First-principles data

β-ZrF4(-111), ligand transfer F* + AlCl2(CH3) → Cl* + AlFCl(CH3), which hands Cl to a top Zr atom (originally bonded to 6 F), 1.80 nm² cell | r2SCAN+rVV10 | r(Cl-Zr) at the TS, bond formed: 2.53 Å | r(Al-F) at the TS, bond formed: 1.80 Å | Al-Cl separation at the saddle point (bond broken in the reaction): 2.47 Å | F-Zr separation at the saddle point (bond broken in the reaction): 2.12 Å | lower bound on the barrier's imaginary frequency along the reaction coordinate at the transition state: 83 cm⁻¹